one Nb atom on free-standing graphene with a divacancy whose 4 rim atoms are replaced by N and O in turn (where it lands) was studied in r2SCAN+rVV10 (remark: the spin state depends on the k-mesh), where its Hirshfeld magnetic moment of Nb equals 2.51 μ_B and its net spin moment equals 3 μ_B.